Task: estimate the r2SCAN+rVV10 result for the reaction In-O + HCl → In-Cl + H-O of one molecule with one In-O bond in InGaZnO4 with an amorphous structure (at one 2.15 Å bond picked as typical, with the attacked In bonded to 5 O, and the leaving O to 1 Ga, 1 Zn and 2 In at angles of 105°, 106° and 120° to the bond, in the product) (remark: a learned potential made the glass; other bonds change too; the molecule falls apart with no barrier).
Answer: distance between the attacked In and the leaving O 4.23 Å, r(In_attacked–Cl_molecule) 2.36 Å, interatomic distance between the reacting molecule's Cl and the migrating H 3.65 Å and internuclear distance r from the migrating H to the leaving-group O 0.98 Å